DFT results

Calculations on KGeIO6 (P312) with r²SCAN yield a mean atomic volume of 14.7 A^3/atom. With GGA-PBE, we obtain for K2BaSnSe4 (I-42d) a calculated density of 3.97 g cm⁻³ and an E_coh per atom of 3.36 eV atom⁻¹. Experimentally, K2BaSnSe4 (trigonal) has a density of 4.142 g/cm³ (single crystal, 153 K, calculated from X-ray cell). Calculations on CoPd2F6 (P4_2/mnm) with r2SCAN+U yield a theoretical min. direct gap of 1.71 eV. Calculations on LaMn2TeO6 (P1) with r²SCAN yield a magnetic moment of 0.00 Bohr magnetons per atom. With HSE, we obtain for Cu2TiO3 (C2/m) a theoretical min. direct gap of 3.02 eV, a calculated density of 4.95 g cm⁻³ and a formation energy with respect to competing phases of 49 meV/atom. With RPBE against the same mixture, we obtain for Cs2SrF4 (I4/mmm) (compare: mixture) an E_RPBE(compound) − E_RPBE(competing-phase mixture) of -14 meV/atom. With r²SCAN, we obtain for YThN2 (I4_1/amd) a calculated density of 9.02 g cm⁻³, a formation energy with respect to competing phases of 20 meV/atom, an E_coh per atom of 6.73 eV atom⁻¹ and an electronic DOS g(EF) of 0.27 per eV per atom. Calculations on TiV2O7 (P6_3/mmc) with r²SCAN yield a ΔHf of -2.75 eV atom⁻¹.